Calculated properties

| Formula | Case | Functional | Net spin moment of the cell [μB] | Largest spin moment on one atom [μB] |
|---|---|---|---|---|
| hexagonal delafossite YCuO2 | Er-on-Y substitution, 1 of 8 replaced | DFT (r2SCAN) | 3 | 2.909 |